## BiS₃Sb, two-dimensional crystal, using the BiSbSe₃ cell parameters
GGA-PBE results
remark: doubtful
electron affinity: 5.75 eV

## Sb₂SeTe₂, two-dimensional crystal, -0.8% in-plane biaxial strain
LDA results
remark: doubtful
electron affinity: 4.19 eV

## MoSSe, two-dimensional crystal
WC results
remark: doubtful
electron affinity: 3.74 eV

## Mo₂S₃Se, two-dimensional crystal, uniaxially strained by +0.8% along a shortest lattice vector
GGA-PBE results
electron affinity: 3.95 eV

## As₃Ga₃H₂, two-dimensional crystal, using the Ga₃P₃H₂ cell parameters
GGA-PBEsol results
remark: doubtful
electron affinity: 2.05 eV

## BiCl₄Cu, two-dimensional crystal
GGA-PBEsol results
electron affinity: 4.23 eV

## MoS₃SeW, two-dimensional crystal
r²SCAN results
remark: doubtful
electron affinity: 4.29 eV

## OSn, two-dimensional crystal, +2% in-plane biaxial strain
GGA-PBEsol results
electron affinity: 2.64 eV

## Al₅InSe₃Te₃, two-dimensional crystal
HSE06@PBE results
remark: doubtful
electron affinity: 3.35 eV

## Ti2S2SeTe, sheet, on the lattice of Zr2S2SeTe
HSE results
electron affinity: 4.95 eV

## BiNbO₆Sn₂, two-dimensional crystal, +0.8% in-plane biaxial strain
GGA-PBEsol results
electron affinity: 2.88 eV

## BiS₆Sb₃, two-dimensional crystal
LDA results
remark: doubtful
electron affinity: 5.49 eV